Calculated properties

DFT (LDA) gives the 8-formula-unit PbTiO₃ perovskite supercell with 2 Zr substituted for Ti (single SQS, relaxed to zero stress) (remark: not checked against measurements; functionals give different forms of the perovskite cell) an energy relative to 0.75 perovskite PbTiO3 + 0.25 perovskite PbZrO3 of 41.1 meV per formula unit.